Task: estimate the PBEsol result for a neutral vacancy on the arsenic sublattice ($\mathrm{V_{As}}$) (next to 4 Ga) in Ga$_5$AlAs$_2$Sb$_4$ (Cm, no. 8) (36-atom host supercell, chemical potentials taken from the elemental phases) (remark: doubtful: a label or description may not fit the structure that was computed).
Answer: defect formation energy 2.4 eV

Task: estimate the rev-vdW-DF2 result for a neutral Pt vacancy in TiPtS3Se (Cm) (36-atom cell, from the pure elements) (remark: doubtful: it includes the strain energy of another functional's geometry).
Answer: defect formation energy 2.9 eV

Task: estimate the r²SCAN result for a neutral vacancy on the carbon sublattice ($\mathrm{V_{C}}$) in Ti$_6$CO$_2$ (Pnnm, no. 58) (36-atom host supercell, chemical potentials taken from the elemental phases).
Answer: defect formation energy 2.1 eV

Q: What does SevenNet-0 (machine-learned potential) give for a neutral vacancy on the germanium sublattice ($\mathrm{V_{Ge}}$) (site 3 of 5) in ordered Ge$_{0.9375}$Si$_{0.0625}$ (Fmm2, no. 42) (32-atom cell, Ge-rich growth conditions)?
A: The defect formation energy is 1.4 eV.

Task: estimate the LDA result for neutral magnesium on the cadmium site ($\mathrm{Mg_{Cd}}$) (site 1 of 3) in MgCd$_5$Te$_6$ (magnesium cadmium telluride) (P$\bar{4}$m2, no. 115) (24-atom host supercell, chemical potentials taken from the elemental phases).
Answer: defect formation energy -0.9 eV

Q: What does PBEsol give for neutral calcium on the palladium site ($\mathrm{Ca_{Pd}}$) (site 2 of 3) in Ca$_2$Pd$_4$InSb$_3$ (calcium palladium indium antimonide) (P$\bar{4}$m2, no. 115) (30-atom host supercell, chemical potentials taken from the elemental phases)?
A: The defect formation energy is 0.4 eV.

Task: estimate the HSE06 result for a neutral vacancy on the oxygen sublattice ($\mathrm{V_{O}}$) (next to 3 Ti) in TiNbO$_4$ (titanium niobium oxide) (Pmma, no. 51) (24-atom host supercell, chemical potentials taken from the elemental phases) (remark: doubtful: it includes the strain energy of another functional's geometry).
Answer: defect formation energy 5.4 eV

Q: What does SOGGA give for neutral germanium on the tellurium site ($\mathrm{Ge_{Te}}$) in a sheet of GeTe (32-atom cell, Te-rich growth conditions) (remark: doubtful: it includes the strain energy of another functional's geometry)?
A: The defect formation energy is 1.3 eV.